solid Al(iPr-amd)3, molecular crystal, space group R3, 1 formula unit per primitive cell, hypothetical packing copied from the In analogue, an ordered model of a disordered crystal by rev-vdW-DF2 -> average aluminum–nitrogen bond length 2.028 Å, shortest intermolecular carbon–hydrogen contact distance 2.85 Å, minimum intermolecular C–C distance 3.42 Å, minimum intermolecular H–H distance 2.36 Å